Within rev-vdW-DF2//r2SCAN+rVV10, the etch step (*O)3SiBr + HF(g) + H2O(g) → (*O)2SiBrF + *OH + H2O(g) (HF breaking the Si-O back bond, with H2O as the proton's relay) on OH-terminated SiO2(101) (α-cristobalite, single silanols, 4.9 OH nm⁻²) (lateral cell size: 1.63 nm²) (remark: r2SCAN+rVV10 missed its lab check on barriers) is found to have an activation barrier (from the adsorbed state) of 1.43 eV, a transition-state energy (relative to the separated reactants) of 0.12 eV and a reverse barrier (from an intermediate) of 0.31 eV.
A substitutional boron impurity at the gallium site in GaInZnO4 (R3m) (1 × 10²⁰ neutral defects per cm³, ordered configuration, averaged over crystal directions) was studied in PBEsol (partly with r2SCAN force constants) + T-matrix and Boltzmann transport (remark: the same calculation in r2SCAN missed its lab check; the real, disordered material conducts heat much less well; probably a little high, from the phonon mesh), where its reduction of the lattice thermal conductivity at 300 K equals 17 % and its added thermal resistivity at 300 K equals 8.6 m K/kW.